According to DFT-r2SCAN, tetragonal Ag2Au4Sb (No. 139) has a V_zz at the Ag nucleus of -0.67 ×10²¹ V/m², a V_zz at the Au nucleus of 6.31 ×10²¹ V/m², a gold electric field gradient (EFG) asymmetry parameter of 0.64, a magnitude of the Au quadrupole coupling constant of 83.4 MHz and a highest nuclear quadrupole resonance frequency of gold of 44.5 MHz.

At the r²SCAN+rVV10 level, rhombohedral PdPtBi6 (No. 148) shows a V_zz at the Pt nucleus of -0.54 ×10²¹ V/m² and a platinum electric field gradient (EFG) asymmetry parameter of 0.00.

At the DFT-r2SCAN level, tetragonal Pd9Pt2Ag (No. 123) shows a V_zz at the Pt nucleus of -1.21 ×10²¹ V/m² and a platinum electric field gradient (EFG) asymmetry parameter of 0.00.

At the DFT-r2SCAN level, CaPtSn4 (P21/m) shows a V_zz at the Pt nucleus of -2.43 ×10²¹ V/m² and a platinum electric field gradient (EFG) asymmetry parameter of 0.21.